Calculated properties

3R-WS2 (R3m), -0.5% uniaxial strain along [11-20] by r2SCAN+D3(BJ) → average transverse strain 0.105 %